First-principles data

gaseous MgMe2 (name: dimethylmagnesium) was studied in binary-encounter-Bethe (BEB) theory on G0W0 levels//ωB97X-D3(BJ) (remark: not checked against measurements), where its electron-impact TICS at 70 eV equals 10.1 Å², its electron-impact TICS at 100 eV equals 9.45 Å², its electron-impact TICS at 200 eV equals 7.09 Å², its electron-impact TICS at 500 eV equals 3.99 Å² and its electron-impact TICS at 1000 eV equals 2.37 Å². gaseous MoMeF3 (name: trifluoro(methyl)molybdenum) was studied in binary-encounter-Bethe (BEB) theory on G0W0 levels//ωB97X-D3(BJ) (remark: not checked against measurements), where its electron-impact TICS at 70 eV equals 11.0 Å², its electron-impact TICS at 100 eV equals 11.4 Å², its electron-impact TICS at 200 eV equals 9.89 Å², its electron-impact TICS at 500 eV equals 6.28 Å² and its electron-impact TICS at 1000 eV equals 3.93 Å². gaseous Cu(acac) (name: (acetylacetonato)copper) was studied in binary-encounter-Bethe (BEB) theory on G0W0 levels//ωB97X-D3(BJ) (remark: not checked against measurements), where its electron-impact TICS at 70 eV equals 19.5 Å², its electron-impact TICS at 100 eV equals 19.7 Å², its electron-impact TICS at 200 eV equals 16.9 Å², its electron-impact TICS at 500 eV equals 10.8 Å² and its electron-impact TICS at 1000 eV equals 6.82 Å². Within binary-encounter-Bethe (BEB) theory on G0W0 levels//ωB97X-D3(BJ), gaseous ZnCl (name: zinc monochloride) (remark: not checked against measurements) is found to have an electron-impact TICS at 70 eV of 6.95 Å², an electron-impact TICS at 100 eV of 6.75 Å², an electron-impact TICS at 200 eV of 5.54 Å², an electron-impact TICS at 500 eV of 3.53 Å² and an electron-impact TICS at 1000 eV of 2.26 Å². gaseous AlCl(OSiMe3) (name: chloro(trimethylsiloxo)aluminium) was studied in binary-encounter-Bethe (BEB) theory on G0W0 levels//ωB97X-D3(BJ) (remark: not checked against measurements), where its electron-impact TICS at 70 eV equals 20.9 Å², its electron-impact TICS at 100 eV equals 20.0 Å², its electron-impact TICS at 200 eV equals 15.5 Å², its electron-impact TICS at 500 eV equals 8.92 Å² and its electron-impact TICS at 1000 eV equals 5.36 Å². Within binary-encounter-Bethe (BEB) theory on G0W0 levels//ωB97X-D3(BJ), gaseous SnMe3(dmp) (name: (3-dimethylaminopropyl)trimethyltin) (remark: not checked against measurements) is found to have an electron-impact TICS at 70 eV of 31.9 Å², an electron-impact TICS at 100 eV of 30.6 Å², an electron-impact TICS at 200 eV of 23.7 Å², an electron-impact TICS at 500 eV of 13.6 Å² and an electron-impact TICS at 1000 eV of 8.19 Å². gaseous Zr(NCO)(NMe2)3 (name: tris(dimethylamido)(isocyanato)zirconium) was studied in binary-encounter-Bethe (BEB) theory on Hartree-Fock orbitals with an ωB97M-V threshold (remark: not checked against measurements), where its electron-impact TICS at 70 eV equals 31.3 Å², its electron-impact TICS at 100 eV equals 30.9 Å², its electron-impact TICS at 200 eV equals 25.0 Å², its electron-impact TICS at 500 eV equals 14.9 Å² and its electron-impact TICS at 1000 eV equals 9.06 Å². Within binary-encounter-Bethe (BEB) theory on G0W0 levels//ωB97X-D3(BJ), gaseous SiH2(OSiMe3) (name: dihydrido(trimethylsiloxo)silicon) (remark: not checked against measurements) is found to have an electron-impact TICS at 70 eV of 18.4 Å², an electron-impact TICS at 100 eV of 17.7 Å², an electron-impact TICS at 200 eV of 13.8 Å², an electron-impact TICS at 500 eV of 7.94 Å² and an electron-impact TICS at 1000 eV of 4.78 Å². Within binary-encounter-Bethe (BEB) theory on G0W0 levels//ωB97X-D3(BJ), gaseous SeF (name: selenium monofluoride) (remark: not checked against measurements) is found to have an electron-impact TICS at 70 eV of 5.08 Å², an electron-impact TICS at 100 eV of 4.99 Å², an electron-impact TICS at 200 eV of 4.04 Å², an electron-impact TICS at 500 eV of 2.43 Å² and an electron-impact TICS at 1000 eV of 1.49 Å². gaseous Ti(OMe)4(AsH3) (name: (arsine)tetramethoxotitanium) was studied in binary-encounter-Bethe (BEB) theory on G0W0 levels//ωB97X-D3(BJ) (remark: not checked against measurements), where its electron-impact TICS at 70 eV equals 29.0 Å², its electron-impact TICS at 100 eV equals 28.5 Å², its electron-impact TICS at 200 eV equals 23.0 Å², its electron-impact TICS at 500 eV equals 13.7 Å² and its electron-impact TICS at 1000 eV equals 8.37 Å². Within binary-encounter-Bethe (BEB) theory on G0W0 levels//ωB97X-D3(BJ), gaseous SeHBr (name: bromohydridoselenium) (remark: not checked against measurements) is found to have an electron-impact TICS at 70 eV of 9.12 Å², an electron-impact TICS at 100 eV of 8.42 Å², an electron-impact TICS at 200 eV of 6.18 Å², an electron-impact TICS at 500 eV of 3.41 Å² and an electron-impact TICS at 1000 eV of 2.01 Å². gaseous SbH2(NiPr2) (name: (diisopropylamido)dihydridoantimony) was studied in binary-encounter-Bethe (BEB) theory on G0W0 levels//ωB97X-D3(BJ) (remark: not checked against measurements), where its electron-impact TICS at 70 eV equals 25.9 Å², its electron-impact TICS at 100 eV equals 24.8 Å², its electron-impact TICS at 200 eV equals 19.2 Å², its electron-impact TICS at 500 eV equals 11.0 Å² and its electron-impact TICS at 1000 eV equals 6.62 Å². gaseous Zr(NMe2)3(O2CH) (name: tris(dimethylamido)(formato)zirconium) was studied in binary-encounter-Bethe (BEB) theory on G0W0 levels//ωB97X-D3(BJ) (remark: not checked against measurements), where its electron-impact TICS at 70 eV equals 36.4 Å², its electron-impact TICS at 100 eV equals 35.7 Å², its electron-impact TICS at 200 eV equals 28.6 Å², its electron-impact TICS at 500 eV equals 16.9 Å² and its electron-impact TICS at 1000 eV equals 10.3 Å². gaseous NbCl4 (name: niobium tetrachloride) was studied in binary-encounter-Bethe (BEB) theory on G0W0 levels//ωB97X-D3(BJ) (remark: not checked against measurements), where its electron-impact TICS at 70 eV equals 18.0 Å², its electron-impact TICS at 100 eV equals 17.3 Å², its electron-impact TICS at 200 eV equals 13.4 Å², its electron-impact TICS at 500 eV equals 7.68 Å² and its electron-impact TICS at 1000 eV equals 4.61 Å². Within binary-encounter-Bethe (BEB) theory on G0W0 levels//ωB97X-D3(BJ), gaseous HMe-amd (name: N,N'-dimethylacetamidine) (remark: not checked against measurements) is found to have an electron-impact TICS at 70 eV of 16.2 Å², an electron-impact TICS at 100 eV of 15.8 Å², an electron-impact TICS at 200 eV of 12.6 Å², an electron-impact TICS at 500 eV of 7.39 Å² and an electron-impact TICS at 1000 eV of 4.48 Å².